Simulation summary

Q: What does SG4 give for AuCu3La2As4 (#21)?
A: The DOS near E_F (about ±0.4 eV) is 0.243 states/eV per atom.